compound, space group, method, shear modulus [GPa], Young's modulus [GPa]
Sr3PbHf4Ge4O20, C2, DFT (r2SCAN), 46, 122
PtHfO4 (platinum hafnium oxide), Pmn21, DFT (r2SCAN), 101, 264
K3Nb3O6(BO3)2, P31m, DFT (r2SCAN), 49, 130
intermetallic CaInSn2, P4/mmm, DFT (r2SCAN), 15, 41